DFT results

Formula & Symmetry & Case & lab value & Method & Result \\
\hline
Ti2TaSn & P42/mmc & Mn substituting for Ti, 1 in 16 & - & HSE & degree of spin polarisation around E$_{F}$ 1.11 %; maximum local spin moment 4.044 μ_B \\
ZnW$_{2}$Ti$_{3}$ & P4/mmm & (110) slab, 6.7 Å film & - & WC & work function 4.14 eV \\
Zr$_{3}$GeSi & C2/m & neutral vacancy on the zirconium sublattice ($\mathrm{V_{Zr}}$) (next to 2 Ge and 2 Si), 30-atom cell & - & HSE & DOS near E$_{F}$ (about ±0.4 eV) 0.546 states/eV per atom \\
ordered In$_{0.5}$Al$_{0.5}$N & R3m & - & In0.5Al0.5N (alloy, wurtzite, P63mc): optical gap 2.56 eV (film, sputtered on sapphire, degenerate n-type 10^20-10^21 cm-3, Burstein-Moss shifted) & M05 & theoretical largest gap near E$_{F}$ 2.587 eV; theoretical gap between the highest occupied and lowest unoccupied levels 2.587 eV \\